Calculated properties

We ran GGA-PBEsol on the lanthanum palladium nickel antimonide LaPdNiSb₂ (space group #129) and found that its density of states within about 0.2 eV of the Fermi level is 0.401 states/eV per atom.

We ran GAM on the (110) surface plane of calcium iridate (CaIrO₃) (space group #63) (12.1 Å film) and found that its density of states within about 0.2 eV of the Fermi level is 0.535 states/eV per atom and its spin polarisation near the Fermi level is -7.92 %.

We ran r2SCAN-L on V4Mo (space group R-3m) and found that its density of states within about 0.2 eV of the Fermi level is 1.423 states/eV per atom.

We ran HSE12 on the (100) surface plane of Ti₂MoAl₃ intermetallic (space group #65) (8.1 Å film) and found that its density of states within about 0.2 eV of the Fermi level is 0.267 states/eV per atom.

When a (001) slab of ruthenium nickel silicide RuNiSi (about 10 Å thick (on the ordered crystal's own axes)) is calculated with optB88-vdW, the density of states within about 0.2 eV of the Fermi level is 0.938 states/eV per atom.

We ran HSE on a (100) slab of Ir₂CoZn intermetallic (about 9 Å thick) and found that its density of states within about 0.2 eV of the Fermi level is 0.423 states/eV per atom, its spin polarisation near the Fermi level is 22.20 % and its largest spin moment on one atom is 2.243 μB.

When the (101̄0) surface plane of Hf₃Co₂Zn₃ intermetallic (space group #189) (11.6 Å film) is calculated with r²SCAN, the density of states within about 0.2 eV of the Fermi level is 0.721 states/eV per atom.

We ran HSE on a (010) film of Sc3Sb2Te (about 12 Å thick ({110} on the underlying cubic axes), with Nb for the outermost Sb) and found that its density of states within about 0.2 eV of the Fermi level is 0.845 states/eV per atom.

When TmAu2 (space group I4/mmm) is calculated with r²SCAN, the density of states within about 0.2 eV of the Fermi level is 1.895 states/eV per atom, the mean Fermi velocity is 1.418 10⁵ m/s, the spin polarisation near the Fermi level is -81.36 % and the largest spin moment on one atom is 1.523 μB.

We ran mBEEF on the (100) surface plane of Zr₂AgAl intermetallic (space group #139) (4.3 Å film) and found that its density of states within about 0.2 eV of the Fermi level is 1.674 states/eV per atom.

We ran MS-B86bl on Sc₅SiS₄ (space group #87) and found that its density of states within about 0.2 eV of the Fermi level is 0.414 states/eV per atom.

When a (11-20) film of BaCu2Al (about 13 Å thick (on the ordered crystal's own axes), with Sr for the outermost Ba) is calculated with GGA-PBEsol (remark: doubtful), the density of states within about 0.2 eV of the Fermi level is 0.753 states/eV per atom.

We ran v2-sregTM on the (110) surface plane of ZrAg₄ intermetallic (space group #87) (9.2 Å film) and found that its density of states within about 0.2 eV of the Fermi level is 0.615 states/eV per atom.

We ran HISS on a (001) slab of Ti₃Ni intermetallic (about 8 Å thick, with Fe for the outermost Ni) and found that its density of states within about 0.2 eV of the Fermi level is 0.736 states/eV per atom.

When the manganese zinc gallium carbide Mn₄ZnGaC₂ (space group #187) is calculated with BEEF-vdW, the density of states within about 0.2 eV of the Fermi level is 0.537 states/eV per atom, the spin polarisation near the Fermi level is -23.26 % and the largest spin moment on one atom is 2.119 μB.

We ran HSE on the (110) surface of MnFe2Ge (space group F-43m) (7.9 Å film) and found that its density of states within about 0.2 eV of the Fermi level is 0.287 states/eV per atom, its spin polarisation near the Fermi level is 7.85 % and its largest spin moment on one atom is 3.861 μB.